{"formula": "non-crystalline Ga2O3", "case": "Ga atom (neighbours O at 1.84, 1.86, 1.90 and 1.93 Å; nearest metal Ga at 2.84 Å; 2.55 Å from the defect) at an O vacancy (charge +2; the missing O was bonded to 3 Ga; nearest metals Ga at 2.3 Å, Ga at 2.3 Å, Ga at 2.5 Å, Ga at 3.1 Å and Ga at 3.1 Å)", "xc": "r²SCAN", "remark": "not checked against measurements; a learned potential made the glass; without the cell's charged background, about 0.2 eV higher per unit of positive charge; with the core hole its sign may differ", "ΔEB(Ga 1s, initial state) with respect to the pristine-film Ga average [eV]": 0.67, "ΔEB(Ga 1s, initial state) with respect to the same site in the defect-free cell [eV]": 0.94}
{"formula": "amorphous In-Ga-Zn oxide (In:Ga:Zn = 2:3:1)", "case": "Ga atom (bonded to 4 O; 3.13 Å from the defect) at interstitial H (charge -1; as a hydroxyl; nearest metals Zn at 2.3 Å, Ga at 2.5 Å, In at 2.7 Å, In at 3.0 Å and Ga at 3.1 Å)", "xc": "r²SCAN", "remark": "not checked against measurements; a learned potential made the glass; it may ionize in a larger cell; metals trap two of the electrons, and in HSE06 such forms are almost never as stable as charge +1; includes a lasting rearrangement of the glass; without the cell's charged background, about 0.2 eV higher per unit of positive charge; with the core hole its sign may differ", "ΔEB(Ga 1s, initial state) with respect to the pristine-film Ga average [eV]": -0.04, "ΔEB(Ga 1s, initial state) with respect to the same site in the defect-free cell [eV]": 0.03}
{"formula": "amorphous Ga-Zn oxide (Ga:Zn = 2:1)", "case": "Ga atom (bonded to 4 O; 3.72 Å from the defect) at interstitial H (charge +1; as a hydroxyl; nearest metals Zn at 2.4 Å, Zn at 2.5 Å, Ga at 2.6 Å, Zn at 2.7 Å and Ga at 3.0 Å)", "xc": "r²SCAN", "remark": "not checked against measurements; a learned potential made the glass; includes a lasting rearrangement of the glass; without the cell's charged background, about 0.2 eV higher per unit of positive charge; with the core hole its sign may differ", "ΔEB(Ga 1s, initial state) with respect to the pristine-film Ga average [eV]": -0.28, "ΔEB(Ga 1s, initial state) with respect to the same site in the defect-free cell [eV]": 0.13}
{"formula": "amorphous ternary oxide containing gallium and zinc in a mole ratio of 5 to 1", "case": "Ga atom (neighbours O at 1.82, 1.84 and 1.85 Å; H at 1.62 Å; nearest metal Ga at 3.11 Å; 1.62 Å from the defect) at an O vacancy holding one H (charge -1; as H on metal; the missing O was bonded to 3 Ga; nearest metals Ga at 1.8 Å, Ga at 1.8 Å, Ga at 2.5 Å, Ga at 3.4 Å and Ga at 3.7 Å)", "xc": "r²SCAN", "remark": "not checked against measurements; a learned potential made the glass; metals trap two of the electrons; without the cell's charged background, about 0.2 eV higher per unit of positive charge; with the core hole its sign may differ", "ΔEB(Ga 1s, initial state) with respect to the pristine-film Ga average [eV]": 0.17, "ΔEB(Ga 1s, initial state) with respect to the same site in the defect-free cell [eV]": 0.15}
{"formula": "amorphous ternary oxide containing indium and gallium in a mole ratio of 1 to 5", "case": "Ga atom (bonded to 5 O; 3.05 Å from the defect) at interstitial H (charge -1; as H on metal; nearest metals Ga at 1.6 Å, In at 2.1 Å, Ga at 3.0 Å, Ga at 3.0 Å and Ga at 3.3 Å)", "xc": "r²SCAN", "remark": "not checked against measurements; a learned potential made the glass; usually not the lowest form at this charge; without the cell's charged background, about 0.2 eV higher per unit of positive charge; with the core hole its sign may differ", "ΔEB(Ga 1s, initial state) with respect to the pristine-film Ga average [eV]": 0.06, "ΔEB(Ga 1s, initial state) with respect to the same site in the defect-free cell [eV]": -0.08}
{"formula": "amorphous In-Ga-Zn-O (In:Ga:Zn = 1:4:1)", "case": "Ga atom (bonded to 4 O; 3.28 Å from the defect) at an O vacancy holding one H (charge +1; as H on metal; the missing O was bonded to 1 In, 1 Ga and 1 Zn; nearest metals Ga at 1.9 Å, In at 2.2 Å, Zn at 2.2 Å, Ga at 3.4 Å and Ga at 3.6 Å)", "xc": "r²SCAN", "remark": "not checked against measurements; a learned potential made the glass; without the cell's charged background, about 0.2 eV higher per unit of positive charge; with the core hole its sign may differ", "ΔEB(Ga 1s, initial state) with respect to the pristine-film Ga average [eV]": -0.20, "ΔEB(Ga 1s, initial state) with respect to the same site in the defect-free cell [eV]": 0.06}
{"formula": "amorphous In-Ga-Zn-O (In:Ga:Zn = 3:2:1)", "case": "Ga atom (bonded to 5 O; 2.29 Å from the defect) at an O vacancy (charge +2; the missing O was bonded to 1 In, 2 Ga and 1 Zn; nearest metals In at 2.3 Å, Ga at 2.3 Å, Ga at 2.4 Å, Zn at 2.9 Å and Ga at 3.0 Å)", "xc": "r²SCAN", "remark": "not checked against measurements; a learned potential made the glass; without the cell's charged background, about 0.2 eV higher per unit of positive charge; with the core hole its sign may differ", "ΔEB(Ga 1s, initial state) with respect to the pristine-film Ga average [eV]": 0.32, "ΔEB(Ga 1s, initial state) with respect to the same site in the defect-free cell [eV]": 0.25}